DFT results

orthorhombic YTaB4 (space group Pbam); r²SCAN; second-highest principal plasma energy divided by the highest 0.71; flat-surface solar absorptance 52 %; luminous transmittance in daylight (10 nm film) 27 %; negative of the ratio of the real to the imaginary part of the permittivity at 633 nm 0.00; reflectance at 633 nm 45 %; polarization-dependent reflectance difference (633 nm) 1 points
rhombohedral CdSbP (space group R3m); r²SCAN; second-highest principal plasma energy divided by the highest 0.96; flat-surface solar absorptance 33 %; luminous transmittance in daylight (10 nm film) 20 %; negative of the ratio of the real to the imaginary part of the permittivity at 633 nm 0.40; reflectance at 633 nm 66 %; polarization-dependent reflectance difference (633 nm) 7 points